According to optB88-vdW//rev-vdW-DF2, Si adatom on Mo(110) precovered with 6.2 Br atoms per nm² (A = 1.12 nm²) (remark: the same calculation in rev-vdW-DF2 missed its lab check on clean surfaces) has a formation energy relative to SiH4(g) and H2(g) of -0.42 eV and a ΔE_ads relative to the clean surface (positive = weaker adsorption) of 0.63 eV. According to HSE06-D3//r2SCAN+rVV10, HF adsorbed on fluorinated monoclinic ZrO2(001), with 7.5 bridging F per nm² (coverage 0.93 per nm², reacted: split into F (on Zr) and H (on O), 1 F-H bond opened) (remark: not checked against measurements) has an adsorption energy with surface reaction, referenced to the gas-phase molecule (exothermic negative) of -1.41 eV. At the r2SCAN + T-matrix and Boltzmann transport level, B_Al in zinc-blende AlP (neutral point defects, number density 1·10²⁰ cm⁻³) (remark: this method missed its lab check) shows a phonon thermal conductivity at room temperature with mean free paths limited to 20 nm by boundary scattering of 11.6 W/(m·K), a phonon thermal conductivity at room temperature with mean free paths limited to 100 nm by boundary scattering of 25.0 W/(m·K) and a phonon thermal conductivity at room temperature with mean free paths limited to 1000 nm by boundary scattering of 47.3 W/(m·K). According to r2SCAN, Ti-doped Σ13 (320)[001] symmetric tilt grain boundary in fcc Cu (1 solute atom per 0.69 nm²) (remark: only its sign was checked against measurements) has a Rice-Wang strengthening energy per solute atom (positive = strengthening, negative = embrittling), solute in its most stable site on either fracture surface of 0.30 eV and a change in the Griffith work of interfacial separation due to the solute (most stable site on either fracture surface) of 0.07 J m⁻². At the HSE06 level, N on O's site next to a vacancy of In in InGaZnO4 (P2/m) (Ga and Zn ordered in rows, charge 0, spin 1, on the In site with 6 O at a mean 2.19 Å and the O site with 1 Ga and 3 In at a mean 2.15 Å, about C1 symmetry, nucleus: Ga with 5 O at 1.86 to 2.09 Å, 4.49 Å from the atom with the most spin) shows an e²qQ/h for ⁶⁹Ga of -17.4 MHz, a quadrupole asymmetry parameter of 0.22 and a Voronoi spin population of the atom of 0.000 electrons. At the LDA + Landauer transport level, the Si-terminated fluorite CoSi2(111) / B20 CoSi(001) junction (listed from the bottom up, matched at 5:3 surface cells, strained by up to 2.5%, each crystal's close-packed rows turned from the last one's by 7°) (remark: the same calculation in r2SCAN missed its lab check on sharp joins of pure metals; an idealized interface; sensitive to the cell, as the crystal has few channels; its magnetic state is unsure) shows a specific resistance of 22.6 fΩ m², a mean probability of reflection for electrons arriving from the underlying CoSi2 of 95.9 %, a R̄ (incident from the upper CoSi) of 60.2 % and a specific Landauer conductance (per unit area) of 0.03455 ×10¹⁵ S/m². At the r2SCAN level, a self-supporting film (orientation (100), thickness 0.73 nm) of RuSi (Pm-3m, no. 221) (5 atomic layers thick, Si-terminated top and bottom, current in the [010] direction at 300 K, site-projected within atomic spheres) (remark: magnetic here, unlike the bulk, perhaps spuriously) shows a fraction of the ballistic conductance carried by layer 1 from the top (Si) of 20.2 %, a fraction of the ballistic conductance carried by layer 2 from the top (Ru) of 27.7 % and a fraction of the ballistic conductance carried by layer 3 from the top (Si) of 4.1 %. According to r2SCAN-D4//ωB97X-D3(BJ), the gas-phase ion-pair dissociation e⁻ + AsHF2 → AsF2⁺ + H⁻ + e⁻ (remark: not checked against measurements) has a thermochemical onset at 0 K of 11.24 eV. At the r2SCAN level, an O atom (bonded to 2 In and 1 Ga; 3.83 Å from the defect) at an O vacancy holding one H (charge +1; as H on metal; the missing O was bonded to 1 In, 1 Ga and 1 Zn; nearest metals Zn at 1.8 Å, In at 2.2 Å, Ga at 2.7 Å, Zn at 3.3 Å and Zn at 3.7 Å) in amorphous In-Ga-Zn-O (In:Ga:Zn = 1:3:2) (remark: not checked against measurements; a learned potential made the glass; without the cell's charged background, about 0.2 eV higher per unit of positive charge; with the core hole its sign may differ) shows an initial-state chemical shift of the O 1s binding energy from its mean in the defect-free film of -0.13 eV and a defect-induced initial-state shift in the O 1s binding energy of the same atom of 0.13 eV. At the rev-vdW-DF2//r2SCAN+rVV10 level, CF2 adsorbed on Ge(100)-(2×1), with one H on each dimer atom (coverage 0.78 per nm², reacted: CHF2 (with H from the surface, on Ge)) (remark: not checked against measurements; other products may be lower) shows an adsorption energy with surface reaction, referenced to the gas-phase molecule (exothermic negative) of -2.57 eV. At the ωB97M-V//ωB97X-D3(BJ) level, the gas-phase ion-pair formation e⁻ + WOCl4(SMe2) → WOCl3(SMe2)⁺ + Cl⁻ + e⁻ (remark: not checked against measurements) shows a thermochemical onset at 0 K of 6.46 eV. According to scalar-relativistic r2SCAN, an isolated pair of neutral He and Lu atoms (lowest electronic state found, spin-unrestricted) has an expectation value of the S² operator with the atoms 2.4 Å apart of 0.90, an expectation value of the S² operator with the atoms 2.6 Å apart of 0.90, an expectation value of the S² operator with the atoms 2.8 Å apart of 0.90, an expectation value of the S² operator with the atoms 3 Å apart of 0.89 and an expectation value of the S² operator with the atoms 3.25 Å apart of 0.89. At the scalar-relativistic r2SCAN level, the isolated neutral K–Fe diatomic system (iron projectile, potassium target at rest, energies in the laboratory system, classical scattering by the repulsive branch of the lowest state identified) (remark: not checked against measurements) shows a nuclear stopping cross section at 243 eV of 360 eV Å², a nuclear stopping cross section at 728 eV of 637 eV Å², a nuclear stopping cross section at 2428 eV of 1140 eV Å² and a nuclear stopping cross section at 7285 eV of 1630 eV Å². According to r2SCAN+rVV10, the reaction SiCl2(g) + H* → SiHCl2* (insertion in a surface bond) at a surface Si atom at a step's edge on H-covered Si(001)-2×1 with unrebonded SB steps (4.73 nm² cell) has a Si-Si bond length of the newly formed bond in the product of 2.36 angstrom and a new Si-H bond length in the product of 1.48 angstrom. At the ωB97M-V//ωB97X-D3(BJ) level, gaseous CH3CH2CHCH2CH2CH3 (remark: not checked against measurements) shows an ionization energy (adiabatic) of 6.86 eV. According to B3LYP-D4/C-PCM, H3O⁺-assisted hydrolysis of Sn(OH)3–OSn(OH)3 (a cluster mimicking SnO2) at the Sn–O bond in water (with 3 extra water molecules treated explicitly, 1 mol L⁻¹ etchant, via hydrolysis) (remark: this method missed its lab check; the metal has fewer neighbors than in many solids, so may react far more easily than its film; the metal may hold too few waters; ωB97M-V's barriers on metals are below measured ones; forms with a further bridge, which can be much lower, were left out) has a Gibbs energy change at 25 °C on going from the structure at the foot of the ωB97M-V barrier to the one at its top of 47.5 kJ/mol.